{"formula": "ordered Ga₀.₅Al₀.₅N", "sg": "R3m, rhombohedral", "xc": "HSE06@PBE", "computed band-gap energy [eV]": 4.03}
{"formula": "yellow thallous iodide", "case": "isolated sheet, 1 ML", "observed": "bulk TlI (Cmcm): band gap 2.8 eV", "xc": "HSE06@PBE", "computed band-gap energy [eV]": 3.41}
{"formula": "ordered ZrTe₀.₂₅S₀.₇₅Se", "case": "isolated sheet", "xc": "HSE06 hybrid DFT", "computed band-gap energy [eV]": 1.10}
{"formula": "ordered W₀.₅Mo₀.₅O₃", "sg": "Pm, monoclinic", "case": "isolated sheet, 1 ML", "xc": "HSE06@PBE", "computed band-gap energy [eV]": 2.75}